Simulation summary

We ran BEEF-vdW on orthorhombic ordered Hg$_{0.75}$Mg$_{0.25}$S in Amm2 (applied [001]–[010] shear of +3.6%) and found that its energy difference ΔE with respect to the unstrained lattice is 2.384 meV/atom and its shearing stress is 0.799 GPa.